First-principles data

Ga3SbAs2 (I-4m2) was studied in CHGNet 0.3.0 (machine-learned potential) (remark: without LO-TO splitting), where its highest Γ-point phonon frequency equals 150 cm⁻¹. the Ag-Cu-In compound AgCuIn4 (I422) (+3% [001] uniaxial strain, lateral dimensions fixed) was studied in r2SCAN (remark: without LO-TO splitting), where its highest Γ-point phonon frequency equals 158 cm⁻¹.